| compound | method | remark | ΔH‡ (298 K, singlet path, vs. separated reactants) [kJ mol⁻¹] |
|---|---|---|---|
| gas-phase protolysis Ir(CH2CHCHCH2)Cp + HI → Ir(CH2CHCHCH2)I + CpH | PW6B95-D3(BJ)//ωB97X-D3(BJ) | the same calculation in ωB97M-V missed its lab check on activation energies | 94.3 |